r2SCAN gives a Mg atom occupying a Si lattice site complexed with an Al atom occupying a Si lattice site in quartz (silicon(IV) oxide) (#154) (charge -1, atom: O with 1 O at 1.51 Å, 1 Al at 1.88 Å and 1 Mg at 1.98 Å, 1.9 Å from the defect) a ground-state q_Bader(O) of -0.80 e. r²SCAN on r²SCAN+rVV10 geometries gives an O atom (in C6H17HfN2O; bonded to H and Hf; accepting an H bond from O) of the adsorbed product of the step O-Hf(NEtMe)3* + H2O → O-Hf(NEtMe)2(OH)* + HNEtMe (earlier: Hf(NEtMe)4 binds at O-H and loses NEtMe as HNEtMe) on hydroxyl-terminated α-Al2O3(0001) at a bridging OH coverage of 15.3 nm⁻² (surface concentration Γ = 0.73 nm⁻²) (remark: the product may have lower forms) a Bader atomic charge q(O) in the electronic ground state of -1.31 e, an atoms-in-molecules (AIM) charge on O with the core vacancy present and its charge counted of -0.79 e and a gain in QTAIM electron population of the adsorbate due to the core hole (exaggerates the charge transfer) of 0.16. r²SCAN on r²SCAN+rVV10 geometries gives a surface O atom (bonded to H and Hf, and to Ru of the adsorbate; 0.1 Å above the adsorbate-free surface's top heavy atom) beside the adsorbed product of the step O-H* + Ru(EtCp)(dmpd) → O-Ru(EtCp)* + Hdmpd (dmpd = 2,4-dimethylpentadienyl) on hydroxylated monoclinic HfO2(-111) surface (2.3 terminal OH/nm², 2.3 bridging OH/nm²) (surface concentration Γ = 0.76 nm⁻²) (remark: the product may have lower forms) a Bader atomic charge q(O) in the electronic ground state of -1.22 e and an atoms-in-molecules (AIM) charge on O with the core vacancy present and its charge counted of -0.89 e. r2SCAN predicts that a Si atom occupying a Ga lattice site complexed with a Si atom occupying a Ga lattice site in indium gallium zinc oxide (#10) (ordered rows of gallium and zinc, defect charge +2) has a mean Bader charge per atom for 2 O atoms lying 1.4 Å from the defect center of -1.50 e, a mean Bader charge per atom for 4 O atoms lying 2.4 Å from the defect center of -1.49 e, a mean Bader charge per atom for 4 Zn atoms lying 2.8 Å from the defect center of 1.34 e, a mean Bader charge per atom for 2 O atoms lying 3.4 Å from the defect center of -1.49 e and a mean Bader charge per atom for 2 Ga atoms lying 3.6 Å from the defect center of 1.93 e. r²SCAN on r²SCAN+rVV10 geometries gives an O atom (bonded to C, and to Si of the surface; accepting an H bond from O) of intact adsorbed hexafluoroacetylacetone (enol) on bare CoSi2(111), ending in a Si-Co-Si trilayer (coverage 0.91 per nm²) a Bader atomic charge q(O) in the electronic ground state of -1.33 e, an atoms-in-molecules (AIM) charge on O with the core vacancy present and its charge counted of -0.81 e and a gain in QTAIM electron population of the adsorbate due to the core hole (exaggerates the charge transfer) of 0.58.